Computed values

Within optB88-vdW, cubic Mo3W in Fm-3m (at a pressure of 5 GPa) is found to have a bulk modulus of 291 GPa.
Ta4Sb2AsP in P-3m1 (on the lattice of Hf4Sb2AsP) was studied in HISS, where its density of states within about 0.2 eV of the Fermi level equals 0.473 states/eV per atom.